| formula | system | theory | remark | result |
|---|---|---|---|---|
| bare (110)-oriented tantalum surface | surface Ta atom (bonded to 10 Ta, and to 3 C of the adsorbate; 0.1 Å below the adsorbate-free surface's top heavy atom) beside reacted hexafluorobutadiene (split into 4 × F (on Ta) and C4F2 (on Ta)), coverage 0.81 per nm² | RPBE ΔSCF on r2SCAN+rVV10 geometries | its lab check passed, but had no case like this; other products may be lower | binding energy of the Ta 4f7/2 photoemission line (zero at the Fermi level, calibrated using one measured line) 21.92 eV; ΔEB(Ta 4f7/2) relative to the substrate line 0.35 eV |
| bare θ-TaN(0001), ending in Ta | surface Ta atom (bonded to H and 3 N, and to O of the adsorbate; level with the adsorbate-free surface's top heavy atom) beside reacted hexafluoroacetylacetone (enol) (split into C5HF6O2 (on Ta) and H (on Ta)), coverage 1.12 per nm² | RPBE ΔSCF on r2SCAN+rVV10 geometries | its lab check passed, but had no case like this; the surface is metastable, as it has a lower form; its calibration, in a metal, may not carry over; other products may be lower | binding energy of the Ta 4f7/2 photoemission line (zero at the Fermi level, calibrated using one measured line) 23.06 eV |